| crystal | symmetry | functional | result |
|---|---|---|---|
| Sr5PbS6 | C2/m | r2SCAN+rVV10 | calculated least direct gap with spin-orbit coupling 3.13 eV |
| LaY2Pt2AgIn3 | Amm2 | DFT-r2SCAN | calculated band gap 0.0 eV |